DFT results

| Crystal | Symmetry | Functional | net magnetic moment μ [Bohr magnetons per atom] |
|---|---|---|---|
| monoclinic TlCaTiCl6 | C2/c | r2SCAN+U+rVV10 | 0.11 |